{"formula": "LaAuSe", "sg": "No. 129", "xc": "r2SCAN+rVV10", "real part of the dielectric function at 633 nm": 4.4, "ε2 at 633 nm": 4.4}
{"formula": "BaAgZnGe2", "sg": "I-4m2", "xc": "r²SCAN", "real part of the dielectric function at 633 nm": 3.3, "ε2 at 633 nm": 16}
{"formula": "Ca2AgZn2P3", "sg": "No. 194", "xc": "r²SCAN", "real part of the dielectric function at 633 nm": 15, "ε2 at 633 nm": 2.0}
{"formula": "Mg2Pd2Ga", "sg": "No. 15", "xc": "r²SCAN", "real part of the dielectric function at 633 nm": -10, "ε2 at 633 nm": 17}